Calculated properties

## O interstitial in amorphous In-Ga-Zn-O (In:Ga:Zn = 1:1:2), average over sites
r²SCAN results
remark: a learned potential made the glass; not checked against measurements, and a related check on crystals missed; the RPA puts such levels lower in energy
(0/2−) charge transition level below the CBM: 0.85 eV